DFT results

According to Stillinger-Weber (force field), Zn2STe [R3m] (+1.5% uniaxial strain along [0001]) has a ΔE vs. the undeformed cell of 1.626 meV atom⁻¹ and a σ_uniaxial (tensile > 0) of 1.425 GPa. At the PET-MAD-S 1.6 (machine-learned potential) level, dhcp Al shows a lowest Γ-point phonon frequency excluding acoustic modes (imaginary reported as negative) of 94.10 cm⁻¹.